{"compound": "InGaZnO4 (amorphous)", "system": "O atom (of a hydroxyl; neighbours Zn at 1.95 Å (which has 4 O), In at 2.11 Å (6 O), In at 2.41 Å (6 O); H at 0.979 Å; 0.98 Å from the defect) at interstitial H (charge +1; as a hydroxyl; nearest metals Zn at 2.3 Å, Zn at 2.5 Å, In at 2.5 Å, In at 2.6 Å and In at 2.8 Å)", "method": "LAK with a full core hole on r²SCAN geometries", "remark": "such values missed their lab check; a learned potential made the glass", "O K-edge XAS onset shift vs. the same atom in the defect-free structure [eV]": 2.04, "O K-edge XAS centroid shift vs. the same atom in the defect-free structure [eV]": 1.00}